Simulation summary

Task: estimate the ωB97M-V/SMD//B3LYP-D4 result for the third transition state in the aqueous cleavage of the B-N bond of B(NH2)2-NHB(NH2)2 (a cluster model of boron nitride) by HF2⁻ (3 further explicit waters, etchant at 1 mol/L, associative path; at this point: H transfer).
Answer: WBI of the B–N bond to the leaving group 0.66, intrinsic atomic orbital (IAO) charge on the B center 0.85 e and IAO charge on the leaving N -0.72 e

Q: What does r²SCAN + T-matrix and Boltzmann transport give for interstitial Al in MgO (space group Fm-3m) (charge +1, no free-carrier scattering, 1e20 defects/cm³) (remark: this method missed its lab check on dopants that give free carriers; the defect's scattering is probably a little low)?
A: The lattice thermal conductivity κL at 300 K for a boundary mean free path of 20 nm is 12.8 W/m·K, the lattice thermal conductivity κL at 300 K for a boundary mean free path of 100 nm is 17.8 W/m·K and the lattice thermal conductivity κL at 300 K for a boundary mean free path of 1000 nm is 23.1 W/m·K.

Q: What does LAK on r²SCAN geometries give for an O atom (bonded to 3 Ga; 2.46 Å from the defect) at an O vacancy with one H 2.9 Å away (charge -1; as H on metal; the missing O was bonded to 3 Ga; the metals nearest to the vacant site are Ga at 1.3 Å, Ga at 1.6 Å, Ga at 2.6 Å, Ga at 3.5 Å and Ga at 3.5 Å) in amorphous Ga2O3 (remark: such values missed their lab check; a learned potential made the glass; metals trap two of the electrons)?
A: The oxygen-17 quadrupolar coupling C_Q is 4.00 MHz.

Task: estimate the r²SCAN+rVV10//rev-vdW-DF2 result for Ni(dmap)2 adsorbed on Ni/Si-terminated NiSi(111) precovered with 5.2 Cl per nm² (1.54 nm² cell, dmap: 1-dimethylamino-2-propoxide) (remark: the same calculation in rev-vdW-DF2 missed its lab check on clean surfaces; the layer rearranges into a higher form than its reference, and a lower one may exist; the search may have missed a lower arrangement of the layer).
Answer: ΔE_ads (negative for stable adsorption) -2.92 eV